Zr6FeGe2 (P-62m) / r2SCAN meta-GGA / ε2^inter(0.5 eV) 86 / ε2^inter(0.75 eV) 57 / ε2^inter(1 eV) 34 / ε2^inter(1.25 eV) 28 / ε2^inter(1.5 eV) 25 / ε2^inter(2 eV) 19